Simulation summary

| compound | case | theory | remark | binding energy of occupied level 18, counted from the highest, with levels of like energy grouped [eV] | binding energy of occupied level 19, counted from the highest, with levels of like energy grouped [eV] | binding energy of occupied level 20, counted from the highest, with levels of like energy grouped [eV] | binding energy of occupied level 21, counted from the highest, with levels of like energy grouped [eV] | binding energy of occupied level 22, counted from the highest, with levels of like energy grouped [eV] | binding energy of occupied level 23, counted from the highest, with levels of like energy grouped [eV] |
|---|---|---|---|---|---|---|---|---|---|
| gaseous SiF4(py) | name: tetrafluoro(pyridine)silicon | G0W0@ωB97X-D3(BJ)//ωB97X-D3(BJ) | not checked against measurements | 21.7 | 25.4 | 26.4 | 30.5 | 36.0 | 36.9 |
| gaseous BCl2(NiPr2) | name: dichloro(diisopropylamino)borane | G0W0@ωB97X-D3(BJ)//ωB97X-D3(BJ) | not checked against measurements | 20.3 | 22.7 | 24.0 | 24.9 | 25.1 | 25.6 |